Simulation summary

compound	space group	system	method	remark	result
(-111) HfF4 surface	-	ligand transfer F* + Si(CH3)4 → CH3* + SiF(CH3)3, which hands CH3 to a top Hf atom (originally bonded to 6 F), periodic surface cell, 1.78 nm² in area	transition-state theory on ωB97M-V//r2SCAN+rVV10	r2SCAN+rVV10 missed its lab check on barriers	log10 of the rate coefficient in s⁻¹ for crossing the activation barrier from the adsorbed state, 150 °C -3.3; log10 of the rate coefficient in s⁻¹ for crossing the activation barrier from the adsorbed state, 250 °C -0.4; log10 of the rate coefficient in s⁻¹ for crossing the activation barrier from the adsorbed state, 350 °C 1.7
ceria	Fm-3m	fluorite structure, uniaxial tension along [100], all other stress components relaxed	RPBE	past the first instability in r2SCAN	σ_true (tension, ε = 52.5%) 63.0 GPa; σ_true (tension, ε = 55%) 62.3 GPa
aqueous-phase HF2⁻ attack cleaving the B–O linkage of a B(OH)2-OSi(OH)3 cluster representing borosilicate glass	-	A-type (associative) path, +1 explicit H2O, 1 M etchant	LC-ωPBE-D3(BJ)/SMD//B3LYP-D4	this method missed its lab check; with so few waters the separated reactants lie too high, so the etchant seems too reactive	free energy of the pre-reaction complex with respect to the isolated reactants at 25 °C 6.7 kJ mol⁻¹; Gibbs free energy of the first transition state (B-F bond formation and H transfer) relative to the separated reactants at 25 °C 40.5 kJ mol⁻¹; Gibbs free energy of the intermediate (adduct) relative to the separated reactants at 25 °C 3.7 kJ mol⁻¹; ΔG(TS2, B–O cleavage + H transfer) vs. separated reactants at 25 °C 54.2 kJ mol⁻¹; Gibbs free energy change from the separated reactants to the product complex at 25 °C -13.1 kJ mol⁻¹
α-cristobalite SiO2(101) with 4.9 single silanols per nm²	-	band of the O-H stretch of hydrogen-bonded OH bonded to Si (one mode per cell) at the reacting site after the step O-HfCl3* + H2S → O-HfCl2(SH)* + HCl (earlier: HfCl4 binds at O-H and loses Cl as HCl), 1.6 nm² cell	DFT-PBEsol	such values missed their lab check in r2SCAN+rVV10; the product may have lower forms	harmonic wavenumber 3173 cm-1
periclase (magnesium oxide)	-	N–N complex (NO–NO), charge +3, spin 1/2, about C2v symmetry, nucleus: Mg with 5 O at 1.97 to 2.13 Å and 1 N at 2.17 Å, 2.17 Å from the atom with the most spin, mean of 2 alike	r2SCAN on HSE06 geometries	-	²⁵Mg nuclear quadrupole coupling constant 1.63 MHz; ∫(ρ↑ − ρ↓) dV over the atom's Voronoi cell 0.022 electrons
GaN(0001) with NH2 on three of every four top Ga atoms and NH3 on the fourth, with adsorbed SiF4	-	adsorbed as the whole molecule, 0.95 per square nanometre	r2SCAN+rVV10	the slab has an unscreened polarization field	shortest non-bonded adsorbate Si to surface N distance 3.14 Å; largest Si-F bond length change upon adsorption 0.005 Å
titanium aluminide	P4/mmm	CuAu-type (L1₀), [100] tension under uniaxial stress	DFT (r2SCAN)	run without spin, though a magnetic state lies lower at the highest stress	stiffness of the softest long-wavelength acoustic mode at a tensile strain of 10% 13.7 GPa; stiffness of the softest long-wavelength acoustic mode at a tensile strain of 12.5% 12.7 GPa
perovskite-type BaTiO3 in which bismuth replaces 2 of the barium atoms and scandium replaces 2 of the titanium atoms in 8 formula units	-	one quasirandom supercell, relaxed to zero stress, Cm, pseudocubic axes chosen so that a ≤ b ≤ c	PBEsol on r2SCAN+rVV10 geometries	not checked against measurements	average Born effective charge of O along the a axis -2.97 e; mean Born charge of oxygen in the b direction -2.97 e; mean oxygen Born dynamical charge along c -2.63 e
rutile germanium dioxide	-	Ga–Ga complex (GaGe–GaGe), lowest-energy configuration for each charge state	DFT (r2SCAN)	the pair may not be bound; not checked against measurements	lowest principal value of the elastic dipole tensor for q = -2, EF = E_VBM (positive = expansive) 9.8 eV; second-largest principal value of the elastic dipole tensor Pij at q = -2 with the Fermi level at the valence band edge (positive sign for expansion) 10.4 eV; largest principal value of the elastic dipole tensor in charge state -2 with the Fermi level at the VBM (positive for lattice expansion) 12.5 eV
an O vacancy with added F near the interface of amorphous Al2O3 on β-Ga2O3(-201)	-	1.4 Å into the amorphous Al2O3 from interface 1	HISS	one site in one model; a lower structure may be missing; not checked against measurements	passivation reaction energy (negative if exothermic) exchanging atoms with F2 molecules (Fermi level at mid-gap of β-Ga2O3) -4.79 eV; passivation reaction energy (negative if exothermic) from HF, releasing 1/2 H2 (Fermi level at mid-gap of β-Ga2O3) -1.75 eV
zinc-blende gallium phosphide	-	P-site Si (SiP), charge 0, spin 1/2, about Cs symmetry, nucleus: Ga with 3 P at 2.35 to 2.39 Å and 1 Si at 2.37 Å, 2.37 Å from the atom with the most spin, mean of 2 alike	hybrid DFT (HSE06)	probably depends on the cell's size; sensitive to the k-mesh; the isotropic part lacks core polarization	⁶⁹Ga isotropic hyperfine coupling -20.0 MHz; ⁶⁹Ga anisotropic hyperfine parameter b (A∥ = a + 2b) 6.88 MHz
amorphous oxide with a metal composition of In:Ga:Zn = 1:4:1	-	Zn atom (neighbours O at 2.00, 2.01, 2.03, 2.08 and 2.31 Å; nearest metal Zn at 2.88 Å), pristine, quenched model 3	r2SCAN ΔSCF	not checked against measurements; a learned potential made the glass	ΔEB(Zn 2p) with respect to the pristine-film Zn average 0.08 eV
C at the coincidence interface of Cu(111) with C-terminated 3C-SiC(-1-1-1)	-	one solute atom per 0.72 nm², matched at 13:9 surface cells, rotated by 13.9°, SiC strained by -1.4% and -1.4%	DFT (r2SCAN)	this method missed its lab check; an idealized interface, with no sites tried inside the SiC	change in Griffith work of interfacial separation per solute atom (Rice-Wang, negative if embrittling), solute on the copper fracture surface 0.02 eV; change in work of separation per area for cleavage that leaves the solute on copper 0.00 J/m2
amorphous Ga2O3 (a-Ga2O3)	-	Ga atom (bonded to 5 O; 2.53 Å from the defect) at interstitial H (charge -1; as a hydroxyl; nearest metals Ga at 2.5 Å, Ga at 2.5 Å, Ga at 2.8 Å, Ga at 2.9 Å and Ga at 3.1 Å)	DFT (r2SCAN)	not checked against measurements; a learned potential made the glass; metals trap two of the electrons; without the cell's charged background, about 0.2 eV higher per unit of positive charge; with the core hole its sign may differ	initial-state Ga 1s core-level binding energy shift relative to the Ga average in the defect-free film -0.15 eV; change in the atom's initial-state Ga 1s binding energy on introducing the defect -0.23 eV
a-Ga-Zn-O (cation ratio Ga:Zn = 1:2)	-	O atom (bonded to 1 Ga and 2 Zn at 1.81 to 2.00 Å), pristine, quenched model 5	HSE06 on r2SCAN geometries	such values missed their lab check; a learned potential made the glass; the sign means little, as η is near 1	¹⁷O quadrupolar coupling constant C_Q -5.03 MHz
ZB indium phosphide	-	N–vacancy complex (NP–VIn), charge -3, atom: In with 1 N at 2.12 Å and 3 P at 2.61 to 2.62 Å, 2.1 Å from the defect	HSE06 ΔSCF on r2SCAN geometries	such values missed their lab check, which had only other elements; one k-point can split like atoms by about 0.3 eV	In 3d BE shift vs. pristine crystal -0.88 eV
one adsorbed Ni atom on the bare (100) surface of TiC	-	-	transition-state theory on rev-vdW-DF2 with r2SCAN+rVV10's prefactor	the same calculation in r2SCAN+rVV10 missed its lab check on barriers	adatom hop rate per path along the easy diffusion direction at 25 °C 7.7e+10 s⁻¹; adatom hop rate per path along the easy diffusion direction at 100 °C 1.7e+11 s⁻¹
tin cluster (n = 4) on a bare ZrN(100) substrate	-	non-reacted adsorption configuration	r2SCAN+rVV10	this method missed its lab check	energy difference between heaped or upright and flat-lying structures (former minus latter) 0.37 eV
the aqueous cleavage of the Ti-O bond of Ti(OH)F2-OTi(OH)3 (a cluster model of TiO2) by OH⁻	-	3 further explicit waters, etchant at 1 mol/L, hydrolysis	PBE0-D3(BJ)/SMD//B3LYP-D4	this method missed its lab check; the metal has fewer neighbors than in many solids, so may react far more easily than its film; the metal may hold too few waters; ωB97M-V's barriers on metals are below measured ones; forms with a further bridge, which can be much lower, were left out	ΔG‡(25 °C, largest rise from reactants or any earlier minimum) 45.2 kJ mol⁻¹; common logarithm of the transition-state theory (TST) rate per bond per second in 1 molar etchant at 25 °C 4.9
amorphous oxide with a metal composition of In:Ga:Zn = 2:1:3	-	In atom (bonded to 6 O at 2.10 to 2.37 Å), pristine, quenched model 3	DFT (r2SCAN)	such values missed their lab check, which had only other elements; a learned potential made the glass; the sign means little, as η is near 1	QCC C_Q for In-115 190 MHz; quadrupole asymmetry parameter η 0.93
diffusion of the pair of substitutional Cl and a vacancy on Ni sites along the (101) twin boundary in MnP-type NiSi	-	-	DFT (r2SCAN)	not checked against measurements; the defect's lowest form includes an antisite, and might come apart	defect segregation energy, E_seg, from the NiSi bulk to the boundary (negative for attraction) -2.52 eV
(2×1) Si0.5Ge0.5(100) with one hydrogen atom chemisorbed on each atom of the surface dimers	-	etch step (*Ge)2(*SiH)Ge(OH) + H2O(g) + H2O(g) → (*Ge)(*SiH)Ge(OH)2 + *GeH + H2O(g) (H2O breaking the Ge-Ge back bond, with a second H2O as the proton's relay), simulation box with 1.22 nm² in-plane area	HSE06-D3(BJ)//r2SCAN+rVV10	its k-points omit Γ, so the gap may be too wide; one random arrangement of the alloy	slab LUMO energy vs. vacuum after reaction, with any gas-phase product removed -3.13 eV
(001) SnF4 surface	-	reaction Sn(NH3)2* + 4 F* → Sn vacancy + SnF4(NH3)2(g) at a top Sn atom (originally bonded to 6 F), periodic surface cell, 1.65 nm² in area	RPBE//r2SCAN+rVV10	not checked against measurements	etch product desorption energy 1.82 eV
molybdenum mononitride	Pnma	Ar trapped at a vacancy of Mo	r2SCAN+rVV10 on rescaled r2SCAN geometries	not checked against measurements; the small cell strains the interstitial, raising its energy	log₁₀(N_vac/N_host) for a trapped Ar fraction of 0.5 at T = 100 °C -75.4; log₁₀(N_vac/N_host) for a trapped Ar fraction of 0.5 at T = 400 °C -41.8; log₁₀(N_vac/N_host) for a trapped Ar fraction of 0.5 at T = 800 °C -26.2
zinc blende Al0.75Sc0.25N with Si on 2.08% of the cation sites and C on 2.08% of the anion sites	-	stress-free, one quasi-random Al35Sc12SiCN47 cell	HSE06 on r2SCAN+rVV10 geometries	not checked against measurements	energy difference from the wurtzite phase, E − E_wurtzite 98.5 meV per formula unit
substitutional P at the Cl site in a freestanding β-ZrNCl monolayer	-	-	hybrid DFT (HSE06)	a further charge may be stable	favored charge state with the Fermi energy at the gap centre 1 e; most positive thermodynamically stable charge 2 e; minimum stable defect charge q_min -1 e
gaseous NbMe	-	name: methylniobium	binary-encounter-Bethe (BEB) theory on G0W0 levels//ωB97X-D3(BJ)	not checked against measurements	σ_ion (total, electron impact, 8 eV) 0.619 Å²; σ_ion (total, electron impact, 10 eV) 1.89 Å²; σ_ion (total, electron impact, 12 eV) 3.19 Å²; σ_ion (total, electron impact, 15 eV) 4.98 Å²; σ_ion (total, electron impact, 20 eV) 7.34 Å²; σ_ion (total, electron impact, 30 eV) 9.89 Å²
SiH3* on Si-terminated tetragonal MoSi2(112) with I* preadsorbed at 5.6 nm⁻²	-	slab area 1.24 × 10⁻¹⁴ cm² per cell	rev-vdW-DF2	the surface itself rearranges; the search may have missed a lower arrangement of the layer	net charge of the adsorbed species by Bader analysis -0.32 e; adsorbate-induced work function change -0.09 eV; ω_max of the adsorbate (harmonic) 2108 cm-1
V_N + 2H defect close to the Al2O3/GaN(0001) interface	-	distance from interface 2 0.9 Å, within GaN, (000-1) N-face in contact with Al2O3	DFT (r2SCAN)	one site in one model; not checked against measurements	defect passivation energy with a reservoir of H2 molecules and a mid-gap Fermi level in GaN (negative for an exothermic reaction) -0.18 eV
wurtzite aluminum nitride	-	Sc–H complex (Sc_Al–H_i), q = +1	DFT (r2SCAN)	-	q_Bader(N) averaged over 2 atoms 3.3 Å from the defect center -2.39 e; q_Bader(Al) averaged over 3 atoms 3.9 Å from the defect center 2.40 e
Pt(CH2CHCH2)2 on PtSi(011) (axes b < a < c), Si termination, precovered with 15.8 Si per nm²	-	slab area 1.58 × 10⁻¹⁴ cm² per cell	RPBE//rev-vdW-DF2	the same calculation in rev-vdW-DF2 missed its lab check on clean surfaces; the surface itself rearranges; the search may have missed a lower arrangement of the layer; it binds differently on the clean surface	coverage-induced change in adsorption energy from the clean surface (positive if weaker) 0.85 eV
unsaturated Ge bond with Ge_2Si back-bonds near the SiO2/Si0.25Ge0.75(001) interface, Si0.25Ge0.75 being strain-free	-	0.5 Å into the Si0.25Ge0.75 from interface 2, total charge 0, reaction: Ge• + HF → Ge-F + H	HISS + transition-state theory with a kT/h prefactor	one path at one site in one model; the released atom ends up bonded, not free; not checked against measurements	log₁₀ of the forward reaction rate (s⁻¹) including zero-point energy at 125 °C -4.0; log₁₀ of the forward reaction rate (s⁻¹) including zero-point energy at 400 °C 3.1; log10 kr (s⁻¹, ZPE-corrected, T = 125 °C) -7.4; log10 kr (s⁻¹, ZPE-corrected, T = 400 °C) 1.1